a (100)-oriented CaLa₂As₂ surface (P4/mbm, No. 127) (8.0 Å slab) was studied in r2SCAN+D3(BJ), where its work function Φ equals 3.02 eV.
Within r²SCAN, a neutral manganese-on-iridium antisite defect in HfMnIr₂ (Fm3̄m, No. 225) (32-atom supercell) is found to have a density of states within about 0.4 eV of the Fermi energy of 0.383 states/eV per atom, a spin polarization around the Fermi energy of 10.99 %, a total spin magnetic moment of the cell of 43.6 Bohr magnetons and a largest atomic spin magnetic moment of 4.161 Bohr magnetons.
Within r²SCAN, Li₂Ba₂PSb (P6̄m2, No. 187) is found to have a lattice parameter along the a axis of 4.719 angstrom and a c-axis lattice parameter of 8.967 angstrom.
The (11-20) surface of La2RuSi (R3m) (6.3 Å film) was studied in optB88-vdW (remark: doubtful: it includes the strain energy of another functional's geometry), where its E_surf equals 1.11 J m-2.
A sheet of InGaSSe (Cm, No. 8) (1-layer) was studied in r2SCAN+D4 (remark: doubtful), where its electron affinity equals 3.54 eV.
a (110)-oriented CdSbO₂Cl surface (P2₁/m, No. 11) (13.2 Å slab) was studied in PBEsol, where its ionization potential equals 6.33 eV.
A neutral Au interstitial in LaYAuZn (P4mm) (32-atom cell, from the pure elements) was studied in HSE06 (remark: doubtful: it includes the strain energy of another functional's geometry), where its E_form equals 0.60 eV.
A (0001) film of Pt2In3 (about 11 Å thick, with Zn for the outermost In) was studied in HSE06, where its density of states within about 0.2 eV of the Fermi energy equals 0.305 states/eV per atom.
Within r2SCAN+SOC, TiGe (Cmcm, No. 63) (remark: doubtful: it includes the strain energy of another functional's geometry) is found to have an E_f of -0.63 eV atom⁻¹.
The (100) surface of Pd5Zn2Si (Pbam) (10.7 Å film) was studied in r²SCAN, where its average nearest-neighbour interatomic distance equals 2.465 angstrom, its film thickness (nucleus to nucleus) equals 9.702 angstrom and its shortest interatomic contact equals 2.352 angstrom.
Li2FeBr4 (Cmmm) was studied in HSE06 (remark: doubtful), where its theoretical max. energy gap near E_F equals 3.327 eV.
a (110)-oriented IrNiO₄ surface (I4₁md, No. 109) (4.4 Å slab) was studied in LDA, where its work function Φ equals 6.53 eV.